{"compound": "single N-for-O substitution in an amorphous oxide with cation composition In:Ga:Zn = 2:1:1", "system": "O site, first shell in the undefected cell: 2 Zn at 1.91, 1.95 Å + 2 In at 2.18, 2.28 Å", "method": "HISS", "remark": "a learned potential made the glass; not checked against measurements, and a related check on crystals missed; a single hole may be bound too weakly; one site in one model", "effective electron correlation energy (U) [eV]": 0.49}
{"compound": "Ir(111) (clean surface)", "system": "surface Ir atom (bonded to 9 Ir, and to Cl of the adsorbate; level with the adsorbate-free surface's top heavy atom; one of 4 alike) beside reacted SiCl4 (split into Cl3Si (on Ir) and Cl (on Ir)), θ = 0.98 nm⁻²", "method": "r2SCAN ΔSCF on r2SCAN+rVV10 geometries", "remark": "its lab check passed, but had no case like this; other products may be lower", "Ir 4f7/2 binding energy (referenced to the Fermi level, calibrated to one measured line) [eV]": 60.44, "Ir 4f7/2 core-level shift with respect to the substrate line [eV]": -0.37, "Ir 4f7/2 core-level shift excluding final-state screening, relative to the same line of the substrate [eV]": -0.36, "Ir 4f7/2 core-level shift from the substrate line (final-state part only) [eV]": -0.01}
{"compound": "β-Si3N4(0001) (6.0 NH2/nm², 6.0 NH/nm²)", "system": "N atom (in Cl2H3HfN2; bonded to 2 H, N and Hf) of the adsorbed product of the step N-HfCl3* + N2H4 → N-HfCl2(NHNH2)* + HCl (earlier: HfCl4 binds at N-H and loses Cl as HCl), θ = 0.67 nm⁻²", "method": "PBEsol ΔSCF on r2SCAN+rVV10 geometries", "remark": "not checked against measurements; the product may have lower forms", "ΔEB(N 1s) relative to N coordinated by 2 H and one N in N2H4 gas [eV]": -1.76}
{"compound": "polar orthorhombic (Pca21) ZrO2 with Y on 6.25% of the cation sites and F on 3.12% of the anion sites", "system": "stress-free, one quasi-random Zr30Y2O62F2 cell, uniform polarization reversal with the polar and spacer layers swapping roles", "method": "PBEsol", "remark": "not checked against measurements", "energy barrier for polarization reversal [meV per formula unit]": 56.0, "relative energy of the reversed state (initial state = 0, dopants not redistributed) [meV per formula unit]": 35.4, "Ps along c (ΔP/2) [μC/cm2]": 51.2}
{"compound": "CH4 on CH-precovered Rh(111) (4.0 CH/nm²)", "system": "in-plane cell area 1.01 nm²", "method": "rev-vdW-DF2", "remark": "this method missed its lab check on clean surfaces", "Ead (negative = bound) [eV]": -0.17, "ΔE_ads relative to the clean surface (positive = weaker adsorption) [eV]": -0.03}
{"compound": "gas-phase reaction TeMeI → TeMe + I", "method": "r2SCAN-D4//PBE0-D3(BJ)", "remark": "spin-orbit coupling is treated only roughly", "bond dissociation enthalpy, ΔH_298 [kJ/mol]": 163.4}
{"compound": "gas-phase reaction MoOF4 + cyclo[NHSiH2NHSiH2] → MoO(NHSiH2NHSiH2F)F3", "system": "second reactant: a molecular model of a silazane ring of two Si; surface modeled: silicon nitride", "method": "ωB97X-D3(BJ)", "remark": "the new group bends back onto the metal, which a surface may not allow", "q_Hirshfeld(Mo) in the product [e]": 1.00, "Si Hirshfeld charge (reaction site, product) [e]": 0.45}
{"compound": "H_ad–Ta_Mo complex, free-standing 2H-phase MoTe2 single layer", "method": "HSE06", "remark": "the defect holds the carrier little better than the perfect sheet does; the same atoms are lower as another defect; a charge is only barely stable; such values missed their lab check", "(-1/0) charge transition level above the VBM [eV]": 1.55, "(-1/0) charge transition level below the CBM [eV]": 0.02, "(0/-1) charge transition level relative to the vacuum level [eV]": -3.66}
{"compound": "freestanding (100)-oriented Hf0.5Zr0.5O2 thin film 4 cation layers thick, cut from the ferroelectric orthorhombic Pca2_1 phase", "system": "polarization along the c axis, alternating Hf/Zr layers, coverage of 2 H2O per 26 Å² on each surface", "method": "r2SCAN+rVV10", "remark": "not checked against measurements", "surface stress along the 5.04 Å cell edge (tensile positive) [N/m]": -0.09, "surface stress f⊥ (perpendicular to the 5.04 Å cell edge, positive for tension) [N/m]": -1.40, "surface shear stress magnitude along the 5.04 Å cell vector [N/m]": 0.40}
{"compound": "strontium–bismuth neutral-atom pair in isolation", "system": "lowest state found, φ defined by V(r) = (Z_1Z_2e²/4πε_0r)φ(r)", "method": "scalar-relativistic r2SCAN", "remark": "not checked against measurements; lacks spin-orbit coupling, which matters here", "screening function at an interatomic distance of 1.1 Å": 0.00477, "screening function at an interatomic distance of 1.2 Å": 0.00354, "screening function at an interatomic distance of 1.3 Å": 0.00266, "screening function at an interatomic distance of 1.4 Å": 0.00199, "screening function at an interatomic distance of 1.5 Å": 0.00149, "screening function at an interatomic distance of 1.6 Å": 0.00111}
{"compound": "hydroxylated m-ZrO2(-111), bridging OH coverage 4.5 nm⁻²", "system": "reaction [C4H10O3P]H* + Ru(EtCp)2 → [C4H10O3P]Ru(EtCp)* + EtCpH (Ru(EtCp)2 = bis(ethylcyclopentadienyl)ruthenium) at a full inhibitor layer of butylphosphonic acid (bound by BuPO3H2 + OH* → PC4H10O3* + H2O; 4.5 per nm²), less one molecule per cell,, A = 1.33 nm² per cell", "method": "ωB97M-V//r2SCAN+rVV10", "remark": "not checked against measurements; the reference layer relaxed to a lower form", "ΔE_rxn (separated reactants → adsorbed products) [eV]": 1.07, "ΔEr for non-interacting reactants going to non-interacting products [eV]": 2.03}
{"compound": "single Al adatom on Al(111) at −3% biaxial strain", "method": "PBEsol", "remark": "not checked against measurements", "adatom migration barrier for hopping in the most favourable direction [eV]": 0.015}